First-principles data

At the RPBE//r2SCAN+rVV10 level, the reaction HCl(g) → HCl(surface, split or whole) on hydroxylated monoclinic HfO2(-111) at 2.3 terminal and 2.3 bridging OH per 100 Å², after adsorbing 4.6 HCl per 100 Å² (surface area of 1.31 nm² per cell) (remark: not checked against measurements) shows an integral reaction energy at this coverage, averaged from zero coverage of -0.82 eV and an average reaction energy from 3.1 per nm² to this coverage of -0.35 eV.

According to RPBE//r2SCAN+rVV10, the reaction H(surface) + HBr(g) → Br(surface) + H2(g) on H-terminated Si(110) (one H per top Si atom) with 4.8 H per nm² replaced by Br (surface area of 1.25 nm² per cell) (remark: r2SCAN+rVV10 missed its lab check on metals) has an integral reaction energy at this coverage, averaged from zero coverage of -0.48 eV and an average reaction energy from 2.4 per nm² to this coverage of -0.39 eV.